Compound	Space group	Case	Method	κ-weighted median phonon group velocity for transport along the most conductive direction [km/s]	Median τph (heat carriers, highest-κ direction) [ps]
BiSb₃Te₆	#8	T = 300 K	r2SCAN+rVV10	1.1	14